Calculated properties

Q: What does r²SCAN give for HfCoZn11 intermetallic in C2/m?
A: The states at the Fermi level per eV per atom of its element (Hf 5d) is 0.94, the states at the Fermi level per eV per atom of its element (Co 3d) is 1.29 and the states at the Fermi level per eV per atom of its element (Zn 3d) is 0.009.

Q: What does r²SCAN give for ZrTiAs (zirconium titanium arsenide) in I4/mmm?
A: The states at the Fermi level per eV per atom of its element (Zr 4d) is 0.40, the states at the Fermi level per eV per atom of its element (Ti 3d) is 0.87, the states at the Fermi level per eV per atom of its element (As 4s) is 0.004 and the states at the Fermi level per eV per atom of its element (As 4p) is 0.043.

Q: What does r²SCAN give for Li2PtH2 (lithium platinum hydride) in Immm?
A: The states at the Fermi level per eV per atom of its element (Pt 5d) is 0.11 and the states at the Fermi level per eV per atom of its element (H 1s) is 0.010.

Q: What does r²SCAN give for Ru5Si3 (ruthenium silicide) in Cm?
A: The states at the Fermi level per eV per atom of its element (Ru 4d) is 0.80 and the states at the Fermi level per eV per atom of its element (Si 3p) is 0.10.

Task: estimate the r²SCAN result for ScMn3Pt12 intermetallic in P4/mmm.
Answer: states at the Fermi level per eV per atom of its element (Sc 3d) 0.21, states at the Fermi level per eV per atom of its element (Mn 3d) 0.20 and states at the Fermi level per eV per atom of its element (Pt 5d) 0.82

Task: estimate the r²SCAN result for Y3Pd2Ga9 intermetallic in Immm.
Answer: states at the Fermi level per eV per atom of its element (Y 4d) 0.35, states at the Fermi level per eV per atom of its element (Pd 4d) 0.14, states at the Fermi level per eV per atom of its element (Ga 4s) 0.037 and states at the Fermi level per eV per atom of its element (Ga 4p) 0.099

Task: estimate the r²SCAN result for Y3MnCo3 intermetallic in C2/m.
Answer: states at the Fermi level per eV per atom of its element (Y 4d) 0.22, states at the Fermi level per eV per atom of its element (Mn 3d) 0.17 and states at the Fermi level per eV per atom of its element (Co 3d) 0.26

Q: What does r²SCAN give for β-nickel hydride?
A: The states at the Fermi level per eV per atom of its element (Ni 3d) is 0.63 and the states at the Fermi level per eV per atom of its element (H 1s) is 0.059.

Task: estimate the r²SCAN result for ε-Fe2N-type ditungsten carbide.
Answer: states at the Fermi level per eV per atom of its element (W 5d) 0.71 and states at the Fermi level per eV per atom of its element (C 2p) 0.13

Q: What does r²SCAN give for C2Hf4SSi in P-6m2?
A: The states at the Fermi level per eV per atom of its element (Hf 5d) is 0.50, the states at the Fermi level per eV per atom of its element (Si 3p) is 0.49, the states at the Fermi level per eV per atom of its element (C 2p) is 0.10 and the states at the Fermi level per eV per atom of its element (S 3p) is 0.063.

Task: estimate the r²SCAN result for TiNbC (titanium niobium carbide) in P3m1.
Answer: states at the Fermi level per eV per atom of its element (Ti 3d) 0.80, states at the Fermi level per eV per atom of its element (Nb 4d) 0.65 and states at the Fermi level per eV per atom of its element (C 2p) 0.071

Q: What does r2SCAN+rVV10 give for BiMnSn2Se5 (bismuth manganese tin selenide) in Cmc2_1?
A: The states at the Fermi level per eV per atom of its element (Bi 6s) is 0.053, the states at the Fermi level per eV per atom of its element (Bi 6p) is 0.043, the states at the Fermi level per eV per atom of its element (Mn 3d) is 0.37, the states at the Fermi level per eV per atom of its element (Sn 5s) is 0.12, the states at the Fermi level per eV per atom of its element (Sn 5p) is 0.078 and the states at the Fermi level per eV per atom of its element (Se 4p) is 0.40.

Task: estimate the r²SCAN result for Ni15GaSi4 (nickel gallium silicide) in P4/mmm.
Answer: states at the Fermi level per eV per atom of its element (Ni 3d) 0.68, states at the Fermi level per eV per atom of its element (Ga 4s) 0.013, states at the Fermi level per eV per atom of its element (Ga 4p) 0.046 and states at the Fermi level per eV per atom of its element (Si 3p) 0.061

Q: What does r²SCAN give for Mo2Fe3Ni intermetallic in P6_3/mmc?
A: The states at the Fermi level per eV per atom of its element (Mo 4d) is 1.10, the states at the Fermi level per eV per atom of its element (Fe 3d) is 0.89 and the states at the Fermi level per eV per atom of its element (Ni 3d) is 0.86.

Task: estimate the r²SCAN result for TiVInC (titanium vanadium indium carbide) in P-3m1.
Answer: states at the Fermi level per eV per atom of its element (Ti 3d) 0.52, states at the Fermi level per eV per atom of its element (V 3d) 1.23, states at the Fermi level per eV per atom of its element (In 5s) 0.018, states at the Fermi level per eV per atom of its element (In 5p) 0.16 and states at the Fermi level per eV per atom of its element (C 2p) 0.039

Task: estimate the r²SCAN result for Cr2FeN (chromium iron nitride) in Cmcm.
Answer: states at the Fermi level per eV per atom of its element (Cr 3d) 0.46, states at the Fermi level per eV per atom of its element (Fe 3d) 0.58 and states at the Fermi level per eV per atom of its element (N 2p) 0.070